## TiHfO4 in #216, silver at the hafnium position, 1 out of 4
DFT-PBEsol results
net spin moment of the cell: 3 μB
largest spin moment on one atom: 0.787 μB

## Al4Se3S in P3m1, As substituting for S, 1 in 4
DFT (LDA) results
remark: doubtful
net spin moment of the cell: 0.436 μB
largest spin moment on one atom: 0.071 μB

## BiInS3, tin at the indium position in a sheet, 1 out of 7
DFT-PBEsol results
net spin moment of the cell: 1 μB
largest spin moment on one atom: 0.155 μB

## TiPtSi in F-43m, neutral Ti-on-Pt antisite, 24-atom cell
DFT-r2SCAN results
remark: doubtful
net spin moment of the cell: 4 μB

## In5GaP4As2 in #1, neutral phosphorus vacancy defect (site 2 of 4), 24 atoms/cell
B3LYP results
remark: doubtful
net spin moment of the cell: 0.500 μB
largest spin moment on one atom: 0.070 μB

## Y4As3F3 in #10, oxygen at the fluorine position (2-fold site), 16.7% O-doped
DFT-HSE06 results
remark: doubtful
net spin moment of the cell: 0.000 μB
largest spin moment on one atom: 0.000 μB

## In8Te3Se3S2 in #156, silicon at the indium position (site 4 of 8), 4.17% Si-doped
DFT (LDA) results
remark: doubtful
net spin moment of the cell: 0.000 μB
largest spin moment on one atom: 0.000 μB

## HfSn3O8 in #10, nitrogen at the oxygen position (site 3 of 4), 6.25% N-doped
DFT (LDA) results
net spin moment of the cell: 0.999 μB
largest spin moment on one atom: 0.575 μB

## Na3OCl in Pm-3m, S substituting for Cl, 1 in 8
PW91 results
net spin moment of the cell: 0.995 μB
largest spin moment on one atom: 0.124 μB

## CdHgZn4Te6 in P3m1, neutral Hg-on-Te antisite (site 1 of 6), 36-atom cell
DFT-PBE results
remark: doubtful
net spin moment of the cell: 0.221 μB
largest spin moment on one atom: 0.013 μB

## LaYAl2O6 in #155, zirconium at the yttrium position, 1 out of 4
optB88-vdW results
net spin moment of the cell: 0.997 μB
largest spin moment on one atom: 0.628 μB

## KBiS2 in R-3m, neutral Bi-on-S antisite, 28-atom cell
DFT (LDA) results
remark: doubtful: the moment doesn't fit the electron count, so bands are partly filled on this k-mesh
net spin moment of the cell: 0.794 μB
largest spin moment on one atom: 0.360 μB

## Ga4Se3S in #156, germanium at the gallium position (site 1 of 4), 1 out of 16
PBE+D3(BJ) results
remark: doubtful: the moment doesn't fit the electron count, so bands are partly filled on this k-mesh
net spin moment of the cell: 0.759 μB
largest spin moment on one atom: 0.080 μB

## EuY2Se4 in #122, neutral europium vacancy defect, 28 atoms/cell
DFT-r2SCAN results
net spin moment of the cell: 19 μB
largest spin moment on one atom: 6.571 μB

## silica in #182, neutral silicon vacancy defect, 36 atoms/cell
DFT-r2SCAN results
net spin moment of the cell: 4 μB
largest spin moment on one atom: 0.710 μB

## BaSnZr2O6 in #25, bismuth at the tin position, 1 out of 4
DFT-PBEsol results
net spin moment of the cell: 1 μB
largest spin moment on one atom: 0.145 μB

## aluminum nitride, neutral antisite nitrogen on the aluminum sublattice in a sheet, 32 atoms/cell
DFT-PBE results
remark: doubtful
net spin moment of the cell: 0.500 μB
largest spin moment on one atom: 0.175 μB

## platinum in #225, substitutional nickel impurity, 12.5% Ni-doped
DFT (LDA) results
remark: doubtful
net spin moment of the cell: 0.000 μB

## K4Na4AsPCl2 in #6, neutral sodium vacancy defect (next to 3 Cl and 1 P), 24 atoms/cell
DFT-PBEsol results
remark: doubtful: the moment doesn't fit the electron count, so bands are partly filled on this k-mesh
net spin moment of the cell: 0.842 μB
largest spin moment on one atom: 0.109 μB

## YLuO3 in #156, zirconium at the lutetium position (site 1 of 3), 16.7% Zr-doped
DFT-PBEsol results
remark: doubtful
net spin moment of the cell: 0.245 μB
largest spin moment on one atom: 0.117 μB

## WSeTe in P63mc, V substituting for W, under -1.5% of biaxial strain in the (0001) plane, 1 in 8
optB86b-vdW+U results
remark: doubtful: the moment doesn't fit the electron count, so bands are partly filled on this k-mesh
net spin moment of the cell: 0.878 μB
largest spin moment on one atom: 1.105 μB

## rock-salt NaBr in Fm-3m, Hg substituting for Na, 1 in 16
DFT-PBEsol results
net spin moment of the cell: 0.926 μB
largest spin moment on one atom: 0.334 μB

## CsCl-type potassium bromide, tellurium at the bromine position, 1 out of 16
PBEsol+D3(BJ) results
net spin moment of the cell: 1 μB
largest spin moment on one atom: 0.309 μB

## In2AlN3 in #156, neutral nitrogen vacancy defect (next to 3 Al and 1 In), 24 atoms/cell
LAK results
remark: doubtful: the moment doesn't fit the electron count, so bands are partly filled on this k-mesh
net spin moment of the cell: 0.754 μB
largest spin moment on one atom: 0.045 μB